Formula  Space group  Case  Functional  Remark  Most stable charge state at the dislocation core with the Fermi level at mid-gap [e]  Ground-state charge of the defect in bulk material away from the dislocation, EF at the middle of the band gap [e]
cubic SiC  No. 216  P dopant on the C sublattice at the Si-core Lomer dislocation (pure edge), Burgers vector 1/2⟨110⟩, line along ⟨110⟩, glide plane (001), core structure: 5/7 ring, one defect per 12.3 Å of line  HSE06 on r²SCAN geometries  not checked against measurements; the crystal between the cell's cores is strongly sheared  1  1